Calculated properties

compound	symmetry	system	theory	result
yttrium oxide (Y₂O₃)	C2/m	-	MS-PBEl	directional harmonic mean hole mass ⟨1/m_h*⟩⁻¹ 0.921 m_e
rhodium nickel phosphide (RhNiP)	P4/nmm	aluminum-for-nickel substitution, 1/8 substitution	PET-OMat-S (machine-learned potential)	substitution energy E_sub 1.15 eV
intermetallic WZn₆	Fm-3m	tantalum-for-tungsten substitution, 1/4 substitution	HSE06 hybrid DFT	substitution energy E_sub 0.15 eV
intermetallic BaPtGa₃	I4mm	-	DFT (PBEsol)	C33 118.7 GPa; C44 37.88 GPa; Poisson's ratio (Voigt–Reuss–Hill average) 0.310; speed of sound (longitudinal, polycrystalline) 3.685 km/s; v_t (polycrystal) 1.932 km/s; θ_D^el 232.3 K
NbSe2ICl	P-1	neutral Se vacancy (site 2 of 2), 30-atom cell, from the pure elements	SevenNet-l3i5+D3(BJ) (machine-learned potential)	E_form 0.70 eV
intermetallic VMo (110)	Pm-3m	8.6 Å thin film	HSE06 hybrid DFT	computed bandgap energy 0.00 eV
cesium hafnium bromide (CsHf₂Br₉)	P2/c	selenium-for-bromine substitution (site 2 of 5), 1/36 substitution	vdW-DF-cx	total magnetization of the cell 1 Bohr magnetons; highest spin magnetic moment among all atomic sites 0.817 Bohr magnetons
SnZnSSe	R3m	sheet, 2 monolayers	DFT-LDA	directional harmonic mean hole mass ⟨1/m_h*⟩⁻¹ 1.750 m_e
CsBH4	-	(001) film, about 14 Å thick (on the ordered crystal's own axes)	BLYP	E_vac − E_CBM 0.44 eV
Hf₂SnS₄Se₂	Cm	-	sX-LDA	computed smallest direct gap 1.643 eV; directional harmonic mean hole mass ⟨1/m_h*⟩⁻¹ 0.508 m_e
TiPo (11-20)	P6₃/mmc	3.7 Å thin film	DFT (PBEsol)	computed bandgap energy 0.00 eV
Cd3MgZn2Se5Te	Cm	-	PET-MAD-S 1.6+D3(BJ) (machine-learned potential)	G_Hill 18.70 GPa; modulus of elasticity (Hill average) 50.04 GPa; highest zone-center phonon frequency of the computed cell 294.0 1/cm; mixing enthalpy with respect to Cm Cd₃Zn₃Se₅Te and Cm Cd₃Mg₃Se₅Te -7.138 meV/atom; Poisson's ratio (Voigt–Reuss–Hill average) 0.338; speed of sound (longitudinal, polycrystalline) 3.820 km/s
barium hafnium selenide (Ba₂HfSe₄)	P2₁/m	-	r2SCAN meta-GGA	unit cell dimension a 7.460 Å; cell parameter along the b axis 7.299 Å; c 9.194 Å; interaxial angle β in the conventional cell 108.6 deg
MgScNi	P4/mmm	(101) surface, 9.1 Å film	HSEsol	computed bandgap energy 0.00 eV
Zr₃SSe₄Te	P3m1	-	r2SCAN+D3(BJ)	unit cell dimension a 3.795 Å; c 18.70 Å
indium aluminum antimonide (In₂AlSb₃)	Pmmn	(100) surface, 12.5 Å thin film	r2SCAN meta-GGA	work function φ 4.27 eV